{"compound": "hexagonal germanium dioxide", "system": "Pt atom occupying a Ge lattice site", "method": "HSE", "minimum Pt–O interatomic distance in charge state +1 [Å]": 1.83, "off-center distance of the Pt dopant, charge state +1 [Å]": 0.26, "minimum Pt–O interatomic distance in charge state 0 [Å]": 1.91, "off-center distance of the Pt dopant, charge state 0 [Å]": 0.14, "minimum Pt–O interatomic distance in charge state -1 [Å]": 1.95, "off-center distance of the Pt dopant, charge state -1 [Å]": 0.20}
{"compound": "LiNbO3-type lithium tantalate", "system": "Pt atom occupying a Ta lattice site", "method": "HSE", "minimum Pt–O interatomic distance in charge state +3 [Å]": 1.92, "off-center distance of the Pt dopant, charge state +3 [Å]": 0.13, "minimum Pt–O interatomic distance in charge state +2 [Å]": 1.92, "off-center distance of the Pt dopant, charge state +2 [Å]": 0.13, "minimum Pt–O interatomic distance in charge state +1 [Å]": 1.90, "off-center distance of the Pt dopant, charge state +1 [Å]": 0.10}
{"compound": "ceria (CeO2)", "space_group": "Fm-3m", "system": "interstitial Pt", "method": "HSE", "remark": "this charge state isn't settled", "minimum Pt–O interatomic distance in charge state +6 [Å]": 2.08, "minimum Pt–O interatomic distance in charge state +4 [Å]": 2.03, "minimum Pt–O interatomic distance in charge state +2 [Å]": 2.03}
{"compound": "rhombohedral LaAlO3", "space_group": "R-3c", "system": "Pt on La's site", "method": "HSE", "minimum Pt–O interatomic distance in charge state -1 [Å]": 2.08, "off-center distance of the Pt dopant, charge state -1 [Å]": 0.79, "minimum Pt–O interatomic distance in charge state -2 [Å]": 2.20, "off-center distance of the Pt dopant, charge state -2 [Å]": 0.54, "minimum Pt–O interatomic distance in charge state -3 [Å]": 2.56, "off-center distance of the Pt dopant, charge state -3 [Å]": 0.10}